* Ti₃CuAl₂ (P3m1, #156): LDA (VWN) calculated band gap 0.00 eV